Q: What does rev-vdW-DF2 give for H transfer from adsorbed cyclo[CH2CH2CH2CHCH2CH2CHCH] to the Rh(100) surface to form adsorbed cod (cod: 1,5-cyclooctadiene) (remark: this method missed its lab check)?
A: The ETS − EIS, with the adsorbed reactant as initial state is 0.44 eV.

Q: What does optB88-vdW//rev-vdW-DF2 give for the surface reaction CH3CH2OH* → CH3CHOH* + H* over Ru(0001) at a Me-amd coverage of 3.1 per nm² (1.59 nm² cell, Me-amd: N,N'-dimethylacetamidinate) (remark: the same calculation in rev-vdW-DF2 missed its lab check on clean surfaces' barriers)?
A: The ETS − EIS, with the adsorbed reactant as initial state is 1.18 eV, the Ea,rev (from separately adsorbed products) is 0.74 eV and the transition-state energy relative to the gas-phase reactant is 0.65 eV.

Q: What does RPBE//rev-vdW-DF2 give for CH3O(ads) → CH3(ads) + O(ads) on Al/Cu-terminated θ-CuAl2(101)?
A: The ETS − EIS, with the adsorbed reactant as initial state is 1.40 eV.

Task: estimate the RPBE//rev-vdW-DF2 result for dissociation of adsorbed SiF3N(CH3)2 into adsorbed N(CH3)2 and SiF3 on the (110) surface of tetragonal MoSi2, Mo/Si-terminated (remark: DFT didn't follow the whole path; the reactant is unbound in this method, so this means little).
Answer: ETS − EIS, with the adsorbed reactant as initial state 0.60 eV

Q: What does optB88-vdW//rev-vdW-DF2 give for the reaction Ir(MeCp)(cod)* → Ir(cyclo[CH2CH2CHCHCH2CHCHCH])(MeCp)* + H* on Ir(100) (cod: 1,5-cyclooctadiene) (remark: the same calculation in rev-vdW-DF2 missed its lab check)?
A: The ETS − EIS, with the adsorbed reactant as initial state is 0.62 eV and the transition-state energy relative to the gas-phase reactant is -1.09 eV.

Task: estimate the optB88-vdW//rev-vdW-DF2 result for the reaction HCHO* → HCO* + H* on Al-terminated NiAl(100) (remark: the same calculation in rev-vdW-DF2 missed its lab check).
Answer: ETS − EIS, with the adsorbed reactant as initial state 0.80 eV and transition-state energy relative to the gas-phase reactant -2.02 eV

Task: estimate the optB88-vdW//rev-vdW-DF2 result for SiFCH3* dissociation to CH3* and SiF* on the mixed Ni/Si termination of NiSi(010) (b < a < c setting) (remark: the same calculation in rev-vdW-DF2 missed its lab check).
Answer: ETS − EIS, with the adsorbed reactant as initial state 0.67 eV

Q: What does rev-vdW-DF2 give for the surface reaction Mo((CH3)3CN)2Cl2(a) → Mo(CH3C(CH2)(CH3)N)((CH3)3CN)Cl2(a) + H(a) on Mo(110) with a preadsorbed O density of 11.4 nm⁻² (slab area 1.75 × 10⁻¹⁴ cm² per cell) (remark: this method missed its lab check on clean surfaces' barriers; the layer rearranges into a higher form than its reference, and a lower one may exist; it may split as it lands; the layer has a lower arrangement that the search missed; the barrier may be too high, as the path starts above the reactants' lowest state)?
A: The ETS − EIS, with the adsorbed reactant as initial state is 1.60 eV.